DFT results

| crystal | space group | case | functional | remark | result |
|---|---|---|---|---|---|
| atomic I adsorbed on Al-terminated RuAl(100) precovered with 20.5 O per nm² | - | 1.07 nm² cell | optB88-vdW//rev-vdW-DF2 | the same calculation in rev-vdW-DF2 missed its lab check on clean surfaces; the surface itself rearranges; the layer rearranges into a lower form than its reference; may include a further rebuilding of the surface | adsorption energy (negative if bound) -2.03 eV; change in adsorption energy from the clean surface (positive if weaker) 1.12 eV |
| H abstraction from adsorbed BH2OC(CH3)(CHC(CH3)(O)), giving BHOC(CH3)(CHC(CH3)(O))* + H*, on Rh(211) | - | - | r²SCAN+rVV10//rev-vdW-DF2 | the same calculation in rev-vdW-DF2 missed its lab check; the slab's lower magnetic state isn't used | activation barrier from the adsorbed reactant 0.28 eV; energy of the transition state relative to the gas-phase reactant -2.94 eV |
| Y/Ta co-substituted Pca2₁ HfO2 (Y on 12.5% of cation sites, Ta on 12.5% of cation sites) | - | fully relaxed, one Hf24Y4Ta4O64 SQS, lowest unconstrained polarization switching pathway found for 32 f.u. | DFT-r2SCAN | not checked against measurements | switching barrier 36.7 meV per formula unit |
| the reaction IrH(CO)4(g) + 9/2 H2O2(g) → Ir(s) + 4 CO2(g) + 5 H2O(g) | - | - | RPBE//rev-vdW-DF2 | this method missed its lab check, putting depositions too far uphill | electronic reaction energy -15.91 eV; reaction free energy with each gas at 1 bar (200 °C) -17.74 eV; reaction free energy with each gas at 1 bar (300 °C) -18.13 eV; reaction free energy with each gas at 1 bar (400 °C) -18.50 eV |
| Σ5 (310)[001] symmetric tilt grain boundary in bcc Mo | - | elongated normal to the grain boundary at 0 K with transverse dimensions constrained, 52-site bicrystal of least width 5.2 Å, boundaries separated by 13 Å, 450 eV plane-wave cutoff, strain based on the clean bicrystal's length, positive values tensile | DFT-r2SCAN | not fully relaxed | normal stress (at 12% strain) 17.0 GPa |
| second transition state in the aqueous cleavage of the Si-Si bond of Si(SiH3)(PH2)(OH)-SiH3 (a cluster model of silicon with phosphorus) by HF | - | 3 further explicit waters, etchant at 1 mol/L, associative path; at this point: Si-Si breaks and 2 H transfers | B3LYP-D4/C-PCM | - | Si-Si distance (bond to the leaving group) 3.475 Å; magnitude of the imaginary frequency 83 cm-1 |
| product complex of the gas-phase reaction CoCp2 + SiH(NH2)3 → CoHCp + Si(NH2)3(cyclo[CHCHCHCHCH]) | - | doublet; second reactant: a molecular model of a hydride on nitride; surface modeled: silicon nitride | ωB97X-D3(BJ) | - | Si-C distance (bond that the reaction forms) 1.89 Å; Si-C Mayer bond order (bond that the reaction forms) 0.96 |
| gaseous BeBr2⁻ | - | doublet, anion of: beryllium dibromide | ωB97X-D3(BJ) | - | Hirshfeld charge on the Be atom -0.16 e; Hirshfeld charge on each Br atom -0.42 e; Hirshfeld spin population on the Be atom 0.81; Hirshfeld spin population on each Br atom 0.10 |
| hydroxylated monoclinic HfO2(-111), with 2.3 terminal OH and 2.3 bridging OH per nm² | - | Si atom (in C3H7Cl2Si; bonded to C and 2 Cl, and to 2 O of the surface) of the adsorbed product of the step O-H* + Si(nPr)Cl3 → O-Si(nPr)Cl2* + HCl, coverage 0.76 per nm² | r²SCAN+rVV10 | the product may have lower forms | bond length Si-C 1.89 Å; shortest bond length Si-Cl 2.25 Å; longest bond length Si-Cl 2.29 Å; shortest bond length Si-O (to the surface) 1.64 Å; longest bond length Si-O (to the surface) 1.78 Å; height above the adsorbate-free surface's top heavy atom 0.6 Å |
| gas-phase reaction GaCl2(NEt2) → GaHCl2 + EtN=CHMe | - | - | transition-state theory on ωB97M(2)//PBE0-D3(BJ) | not checked against measurements | log10 of the high-pressure rate constant in s⁻¹ (200 °C) -5.2; log10 of the high-pressure rate constant in s⁻¹ (300 °C) -2.0; log10 of the high-pressure rate constant in s⁻¹ (400 °C) 0.3 |
| gaseous CHFClI | - | name: chlorofluoroiodomethane | PBE0-D3(BJ)//ωB97X-D3(BJ) | - | vertical ionization energy 9.87 eV; adiabatic ionization energy 9.73 eV |
| Cu | Fm-3m | pair of carbon and oxygen interstitials, supercell: 108 sites, separation: 4.34 Å, shared host neighbors: none, Cu neighbors: 6 for C, 6 for O | RPBE on rescaled r²SCAN geometries | not checked against measurements; may not be converged with the k-mesh | binding energy (positive if they attract) 0.002 eV |